{"formula": "Sc4C2Bi", "sg": "R-3m", "case": "Cd-on-Bi substitution (CdBi), 1/4 substitution", "xc": "PET-MAD-S 1.6 (machine-learned potential)", "substitution energy [eV]": 0.46}
{"formula": "Co2MnSi", "sg": "P4/mmm", "xc": "r2SCAN meta-GGA", "lattice constant a [Å]": 3.900, "lattice constant c [Å]": 2.880}
{"formula": "Ba2Se3", "sg": "Cmc21", "case": "(0 1 0) surface, 4.4 Å thick film", "xc": "r2SCAN meta-GGA", "ionization energy [eV]": 4.90}
{"formula": "Al2Ga4N3P3", "sg": "P2", "case": "neutral Al vacancy (VAl) (site 2 of 2), 24-atom supercell", "xc": "DFT-LDA", "remark": "doubtful", "net spin moment of the cell [μB]": 0.000, "largest spin moment on one atom [μB]": 0.000}
{"formula": "Sn4Co", "sg": "I41/acd", "xc": "HSE06 hybrid DFT", "computed band gap [eV]": 0.00}
{"formula": "ordered ZrSnS3.5Se0.5", "sg": "Pm", "case": "neutral native Zr interstitial (Zr_i), 24-atom supercell, elemental reference states", "xc": "HSE06+D3(BJ)", "remark": "doubtful: it includes the strain energy of another functional's geometry", "defect formation energy [eV]": -3.41}
{"formula": "RhRu3La2Ge4", "sg": "P-4m2", "xc": "r2SCAN meta-GGA", "density of states within about 0.4 eV of the Fermi level [states/eV per atom]": 0.428}
{"formula": "MoTi5", "sg": "P-1", "case": "(0 0 1) surface, 19.8 Å thick film", "xc": "r2SCAN meta-GGA", "mean distance to the nearest neighbour [Å]": 2.617, "distance between the film's outermost nuclei [Å]": 17.53, "shortest distance between two atoms [Å]": 2.534}
{"formula": "IrNb", "sg": "P21/m", "case": "(0 0 1) surface, 14.6 Å thick film", "xc": "r2SCAN meta-GGA", "work function [eV]": 4.00}
{"formula": "CaYRhPd", "sg": "F-43m", "case": "neutral Pd vacancy, 32-atom cell", "xc": "vdW-DF2", "density of states within about 0.4 eV of the Fermi level [states/eV per atom]": 0.462}
{"formula": "MnCo4Al3", "sg": "R-3m", "xc": "r2SCAN meta-GGA", "density of states within about 0.4 eV of the Fermi level [states/eV per atom]": 0.467, "spin polarisation near the Fermi level [%]": 38.15, "largest spin moment on one atom [μB]": 3.292}
{"formula": "Zn3Ta", "sg": "P63/mmc", "case": "(10-11) surface, 9.4 Å thick film", "xc": "DFT (PBEsol)", "computed band gap [eV]": 0.00}